Simulation summary

MnIr4Al5 in P4/mmm, #123, on the lattice of MnCo4Al5 by PBEsol+DMFT → max. long-lived d moment (PM state) 0.911 μB, largest equal-time local magnetic moment of any d shell 1.962 μB, quasiparticle mass enhancement 1.866
GeI3 in R-3, #148 by LDA → calculated energy band gap 1.88 eV
Pr2Zr2O5S2 in I4/mmm, #139, -3% biaxial strain in the (001) plane by GGA-PBEsol → magnetization M 0.36 Bohr magnetons per atom
Lu4Sb2BiAs in R-3m, R-3m order with 40% unlike pairs by r²SCAN → average volume per atom 27.0 Å³/atom
Ti2MnPt2CoAl2 in C2 by HSE06 (remark: not the ground state; doubtful: it includes the strain energy of another functional's geometry) → enthalpy of formation -0.81 eV per atom
In3PAs2 in Immm, #71 by r²SCAN+D4 → enthalpy of formation -0.14 eV per atom
Mo2Se3Te in P-1, P-1 order with 46% unlike pairs by MACE-MPA-0 (machine-learned potential) (remark: doubtful: it includes the strain energy of another functional's geometry) → enthalpy of formation -0.49 eV per atom
LaYNi4Ga2 in P-6m2, #187, +3.6% biaxial strain in the (0001) plane, other dimensions held by HSE06 → near-Fermi-level density of states (DOS, window half-width ≈ 0.2 eV) 0.483 states/eV per atom, energy relative to the unstrained structure 34.18 meV per atom, avg. in-plane stress (+ = tension) 8.040 GPa
Pd3S in Cmcm, -2% biaxial strain in the (010) plane by GGA-PBEsol → calculated energy band gap 0.00 eV
HfZr2CoNi2Al3 in Amm2, #38, +1% biaxial strain in the (001) plane by SOGGA → near-Fermi-level density of states (DOS, window half-width ≈ 0.2 eV) 0.707 states/eV per atom, energy relative to the unstrained structure 2.047 meV per atom, avg. in-plane stress (+ = tension) 2.250 GPa
Ni2AgS4 in P2/m, #10, at 9 GPa by r²SCAN → average volume per atom 15.5 Å³/atom
Au2InSn in Pmmn, #59, started as P21/m by r²SCAN → average volume per atom 22.6 Å³/atom
Ga4NP3 in P3m1, #156, +1% uniaxial strain along [1-100] by GFN1-xTB (tight binding) → average volume per atom 20.4 Å³/atom
potassium chloroaurate in C2/c, #15 by TPSSh → calculated minimum direct band gap 2.880 eV
Zr4MoN4 in I4/m, #87, +0.75% biaxial strain in the (001) plane by LDA → near-Fermi-level density of states (DOS, window half-width ≈ 0.2 eV) 0.262 states/eV per atom
LiP2VS6 in P2/c, #13 by BEEF-vdW (remark: not the ground state) → magnetization M 0.20 Bohr magnetons per atom
BaNiCl6 in R-3m, #166, at 2 GPa by GGA-PBEsol → reflectance R at λ = 589 nm 22.91 %, refractive index at 589 nm 1.467, absorption index k at 589 nm 1.235, refractive index at 193 nm 2.242, absorption index k at 193 nm 0.396
Zr3NbAl2C2 in P3m1, #156, on the lattice of Zr3NbIn2C2 by HSE12 → near-Fermi-level density of states (DOS, window half-width ≈ 0.2 eV) 0.232 states/eV per atom
Li8Ag in I4/mmm by PET-OMAD-S (machine-learned potential) (remark: without LO-TO splitting) → maximum zone-center phonon frequency (no LO-TO splitting) 345 cm^-1
Ru3CoPtNi in P4mm, #99 by SevenNet-l3i5 (machine-learned potential) → arithmetic mean of the Voigt and Reuss shear moduli 72.31 GPa, polycrystalline Young's modulus (Hill) 196.6 GPa, c11 385.6 GPa, c12 190.7 GPa, c13 197.8 GPa, c33 233.5 GPa
Co3Ga in Cmcm, no spin by r²SCAN → average volume per atom 10.8 Å³/atom
InB2N3 in P6_3/m, #176, at 3 GPa by HSE06 → calculated energy band gap 2.73 eV
UO2H2 in R-3m, #166 by LDA → calculated minimum direct band gap 1.909 eV
BaIr2Tl5 in Immm, #71, at 1.5 GPa by r²SCAN → average volume per atom 25.5 Å³/atom